Crystal & Space group & Case & Theory & Result \\
\hline
Cu$_{6}$InBi & Pmm2, orthorhombic & - & PBE & volume 15.6 Å³ per atom \\
CoNi$_{3}$Si$_{4}$ & R3, rhombohedral & -1.5% biaxial strain in the (0001) plane, other dimensions held & PBEsol & mean distance to the nearest neighbour 2.309 Å; shortest distance from Ni to its first shell of neighbours 2.312 Å; longest distance from Ni to its first shell of neighbours 2.730 Å \\